We ran DFT (r2SCAN) on the point defect Se$_{\mathrm{O}}$ in bixbyite In$_{2}$O$_{3}$ (spin magnetic moments of 1 and 0 μB in charge states +5 and +4, respectively) (remark: it has rearranged away from the named sites; one charge is never the lowest (negative U); an unsure charge correction; one charge would lose its carrier to a band; such values missed their lab check) and found that its 1D effective phonon energy ħΩ, charge +5, +5/+4 CCD is 25 meV, its lattice relaxation energy in charge state +4, starting from the relaxed structure of charge state +5 is 0.86 eV, its Huang-Rhys parameter for charge state +4, from the relaxed geometry of charge state +5 is 27, its 1D effective phonon energy ħΩ, charge +4, +5/+4 CCD is 27 meV and its emission linewidth at 0 K for electron capture by the +5 charge state is 0.43 eV.

When La on Zr's site in monoclinic ZrO2 (P21/c) (net spin 3 μB at charge +2 and 2 μB at charge +1) is calculated with hybrid DFT (HSE06) (remark: the same atoms are lower as another defect; such values missed their lab check), the 1D effective phonon energy ħΩ, charge +2, +2/+1 CCD is 33 meV, the lattice relaxation energy in charge state +1, starting from the relaxed structure of charge state +2 is 1.27 eV, the Huang-Rhys parameter for charge state +1, from the relaxed geometry of charge state +2 is 30, the 1D effective phonon energy ħΩ, charge +1, +2/+1 CCD is 37 meV and the emission linewidth at 0 K for electron capture by the +2 charge state is 0.58 eV.

When the (Lu$_{\mathrm{Hf}}$ + Lu$_{\mathrm{Hf}}$) complex in monoclinic HfO$_{2}$ (P2$_{1}$/c) (total magnetization (μB): 0 for q = 0, 1 for q = -1, metastable minimum for q = -1) is calculated with DD-r2SCAN (remark: one charge is never the lowest (negative U); one vibration describes it poorly; such values missed their lab check), the 1D effective phonon energy ħΩ, charge 0, 0/-1 CCD is 57 meV, the Huang-Rhys parameter for charge state -1, from the relaxed geometry of charge state 0 is 110 and the 1D effective phonon energy ħΩ, charge -1, 0/-1 CCD is 39 meV.